* Zn2Pd8P (P4/mmm), neutral palladium on the zinc site, 44-atom simulation cell: r2SCAN+D3(BJ)-ATM density of states N(E) averaged over approximately E_F ± 0.4 eV 0.620 states/eV per atom
* (100)-oriented Ag2PtY surface (I4/mmm), 8.0 Å thick film: DFT (r2SCAN) surface energy γ 1.46 J m-2
* Zn7Se6Te (Imm2), neutral Se vacancy (site 3 of 3), 28-atom cell, from the pure elements: hybrid DFT (HSE06) (remark: doubtful: it includes the strain energy of another functional's geometry) E_f 3.70 eV
* Ga2InAsSb2 (Cm): DFT (r2SCAN) smallest interatomic separation 2.461 Å
* Pt2Nb3Ta3 (R32): DFT (r2SCAN) volume per atom 17.3 Å³ per atom
* BaVAs2O8 (C2/m), (100) surface, 12.3 Å film: hybrid DFT (HSE06) vacuum work function 6.48 eV
* (101)-oriented Mn3Cr2V surface (P4/mmm), 8.0 Å thick film: DFT (PBEsol) surface energy γ 3.63 J m-2
* CaI2, Br substituting for I in a sheet, 1 in 24: hybrid DFT (HSE06) unit-cell parameter a 4.524 Å, z_max − z_min of the atomic positions 3.567 Å, doped-site bond distance d_avg, averaged over the 3 nearest neighbours 2.929 Å, relative variation of the area per atom -0.514 %
* (100)-oriented Zn2Ca2Sr surface (Cmmm), 6.6 Å thick film: rev-vdW-DF2 vacuum work function 2.75 eV
* MnTa2S6 (C2/m): DFT (LDA) density of states N(E) averaged over approximately E_F ± 0.2 eV 0.305 states/eV per atom, spin polarization around the Fermi energy -64.33 %, largest on-site spin moment 1.433 μB
* Y3Pt2AuZn3 (P-62m): MACE-MPA-0 (machine-learned potential) formation energy -0.88 eV atom⁻¹
* (110)-oriented AlPt2Ti surface (P4/mmm), 4.0 Å thick film: DFT (PBEsol) calculated band gap E_g 0.00 eV
* (10-10)-oriented PtHfGe surface (P-62m), 5.8 Å thick film: DFT (r2SCAN) mean nearest-neighbor separation 2.644 Å, film thickness (nucleus to nucleus) 4.258 Å, smallest interatomic separation 2.558 Å
* Y6Ge2As3Se (P-1), neutral arsenic on the germanium site, 36-atom simulation cell: DFT (r2SCAN) density of states N(E) averaged over approximately E_F ± 0.4 eV 0.287 states/eV per atom
* Ti5Si3 (P63/mcm): r2SCAN-L density of states N(E) averaged over approximately E_F ± 0.4 eV 0.701 states/eV per atom
* Nb4O5 (P4_2/nmc), vanadium-for-niobium substitution, 1/16 substitution: PET-MAD-S 1.6 (machine-learned potential) ΔE_sub 0.67 eV
* GaIn3NAs3 (Cm): DFT (r2SCAN) formation energy -0.21 eV atom⁻¹
* HfSc4N5 (Immm), boron-for-nitrogen substitution (site 3 of 3), B doping level: 20%: r2SCAN+SOC density of states N(E) averaged over approximately E_F ± 0.4 eV 0.272 states/eV per atom
* Fr5AuBr4 (I4/mmm), (100) surface, 5.2 Å film: DFT (r2SCAN) conduction band minimum below the vacuum level 1.19 eV
* β-PtO2 (Pnnm), (110) surface, 6.4 Å film: TASK conduction band minimum below the vacuum level 6.60 eV
* SnCuBa (P-6m2), cobalt-for-copper substitution, 1/8 substitution: DFT (r2SCAN) density of states N(E) averaged over approximately E_F ± 0.4 eV 0.613 states/eV per atom, spin polarization around the Fermi energy 0.31 %, net spin magnetisation per cell 2.266 μB, largest on-site spin moment 1.931 μB
* SnGe (C2/m): PET-OMAD-S (machine-learned potential) formation energy 0.03 eV atom⁻¹
* SnPd2Ti2 (R-3m): PBEsol+DMFT max. long-lived d moment (PM state) 0.509 μB, largest instantaneous d-shell magnetic moment 1.706 μB, quasi-particle mass in units of the bare band mass 1.468
* (110)-oriented CuRh5 surface (P4/mmm), 3.8 Å thick film: DFT (PBEsol) vacuum work function 5.26 eV
* Zn6S2Se3Te (Cm): DFT (PBEsol) calculated largest gap near E_F 1.066 eV, calculated E_LUMO − E_HOMO 1.066 eV
* BeB2C2 (Pmmn): hybrid DFT (HSE06) calculated largest gap near E_F 1.093 eV, calculated E_LUMO − E_HOMO 1.093 eV
* Sb6STe8 (Cm), sheet, 1 layer: MS0 (remark: doubtful) conduction band minimum below the vacuum level 4.44 eV
* (001)-oriented Ag2Pd5 surface (C2/c), 10.7 Å thick film: r2SCAN+rVV10 vacuum work function 4.77 eV
* TaZr2Te6 (C2/m): rVV10 volume per atom 30.9 Å³ per atom
* (010)-oriented Sn2SrSe3 surface (Pmc2_1), 11.0 Å thick film: DFT (r2SCAN) conduction band minimum below the vacuum level 3.62 eV
* PdPtFe2 (P2/m): DFT (PBEsol) unit-cell parameter a 5.363 Å, b 2.680 Å, unit-cell parameter c 7.878 Å
* Cu3Hg4Pt (Pmmm): r2SCAN+SOC (remark: doubtful: it includes the strain energy of another functional's geometry) formation energy 0.10 eV atom⁻¹